Calculated properties

La₂O₁₀Ti₃Zn (I4̄m2)
functional: r2SCAN
Ti 3d electron count per atom (filled states): 2.0
Ti 3d-band center vs. VBM (occupied states): -3.14 eV
O 2p electron count per atom (filled states): 4.9
O 2p-band center vs. VBM (occupied states): -2.16 eV

AuTaZr (P4/nmm)
functional: r2SCAN
cell volume per atom: 19.2 Å3/atom

O₆PdPtTe (P3̄1c)
functional: r2SCAN
cell volume per atom: 11.9 Å3/atom

BiTe (P-3m1)
functional: r2SCAN+rVV10
reflectance at 450 nm: 75 %
reflectance at 550 nm: 71 %
reflectance at 633 nm: 66 %
reflectance at 650 nm: 65 %

AsIrP (P2₁/c)
functional: r2SCAN
single-crystal elastic constant C46: -30.5 GPa

Br₆NaPuRb (P3̄1c)
functional: HSE06
calculated direct band gap: 2.28 eV

VTe₂ (vanadium ditelluride) (C2/m)
functional: r2SCAN+rVV10
V_zz at the V nucleus: 3.13 ×10²¹ V/m²
electric field gradient asymmetry η at the vanadium nucleus: 0.78
magnitude of the V quadrupole coupling constant: 3.94 MHz
highest NQR transition frequency for V: 0.789 MHz
V_zz at the Te nucleus: -13.3 ×10²¹ V/m²
electric field gradient asymmetry η at the tellurium nucleus: 0.30

AlGa₄Pd (I4/mcm)
functional: r2SCAN
shear modulus: 50.6 GPa
modulus of elasticity in tension: 129 GPa
Poisson ratio: 0.27
theoretical density: 6.77 g/cc
modulus of hydrostatic compression: 92.2 GPa
universal anisotropy: 0.27

AsHgSbSn₃ (P2₁/m)
functional: r2SCAN+rVV10
single-crystal elastic constant C44: 11.9 GPa
single-crystal elastic constant C55: 10.2 GPa
single-crystal elastic constant C66: 44.8 GPa
single-crystal elastic constant C15: -0.6 GPa
single-crystal elastic constant C25: 2.9 GPa
single-crystal elastic constant C35: -2.5 GPa

ordered Sr₀.₅Ca₀.₅Te₂ (P4/nbm)
functional: r2SCAN+rVV10
calculated E_g: 0.40 eV

YHBr2 (R3m)
functional: r2SCAN+rVV10
energy separation ΔE to the next valence band: 0.94 eV

Fe₄NbTi₅ (P4/mmm)
functional: r2SCAN
distance between the nearest titanium and iron atoms: 2.53 Å
distance between the nearest titanium and niobium atoms: 2.89 Å